## parallel bilayer of H-MoTe2 with its upper layer shifted 1/6 of the cell's long diagonal from AbA AbA stacking, under a vertical pressure of 0.5 GPa, sites lettered from the bottom, anions in capitals, AbA BcB is at 1/3
r²SCAN+rVV10 results
remark: not checked against measurements
H − H(AbA BcB): 66.49 meV per unit cell
interlayer separation measured between the facing planes of atoms: 3.884 angstrom
electrostatic potential of the top vacuum region relative to the bottom one: -10.4 mV

## parallel-stacked bilayer MoSe₂ in AbA AbA registry, 8 GPa pressure applied perpendicular to the layers, first letter is the lowest site, anion sites in capitals
LDA results
remark: not checked against measurements
H − H(AbA BcB): 374.39 meV per unit cell
interlayer separation measured between the facing planes of atoms: 3.211 angstrom

## parallel bilayer of WSe2 with its upper layer shifted 5/12 of the cell's long diagonal from AbA AbA stacking, under a vertical pressure of 1 GPa, sites lettered from the bottom, anions in capitals, AbA BcB is at 1/3
r²SCAN+rVV10 results
remark: not checked against measurements
H − H(AbA BcB): 11.50 meV per unit cell
interlayer separation measured between the facing planes of atoms: 3.212 angstrom
electrostatic potential of the top vacuum region relative to the bottom one: -39.9 mV